First-principles data

Q: What does rev-vdW-DF2//r²SCAN+rVV10 give for SiHCl3 adsorbed at the hydroxylated (001) surface of anatase TiO2, with a terminal OH density of 4.7 nm⁻² (molecular adsorption, coverage 0.78 nm⁻²) (remark: not checked against measurements; distant slab atoms move, so it may depend on the cell's size; the real surface's reconstruction is left out)?
A: The adsorption energy E_ads (negative = exothermic) is -0.55 eV.

Task: estimate the r²SCAN+rVV10//rev-vdW-DF2 result for TiBr3 adsorbed on Si-terminated TiSi(210) (axes b < c < a) (remark: the same calculation in rev-vdW-DF2 missed its lab check).
Answer: E_ads (negative if bound) -3.28 eV and energy of formation from Ti(s), HBr(g) and H2(g) -6.41 eV

Task: estimate the r²SCAN+rVV10//rev-vdW-DF2 result for adsorbed CH3CH2CH3 on Al/Sc-terminated Al3Sc(111) (remark: the same calculation in rev-vdW-DF2 missed its lab check).
Answer: E_ads (negative if bound) -0.40 eV and formation energy w.r.t. CH4(g) + H2(g) 1.11 eV

Q: What does vdW-DF2 give for Pt(MeCp)Me3 adsorbed on Ir(111), with a quarter layer of O in fcc hollows (2×2) (molecular adsorption, coverage 0.98 nm⁻²) (remark: not checked against measurements)?
A: The adsorption energy E_ads (negative = exothermic) is -0.81 eV.